Ca1 Cd4 Se6 Sr1 (C2, no. 5) was studied in DFT (PBEsol) (remark: doubtful: the cell and its end members may not have kept one structure), where its enthalpy of mixing ΔH_mix from the C2/m end members SrCa₅Se₆ and SrCd₅Se₆ equals 15.75 meV/atom.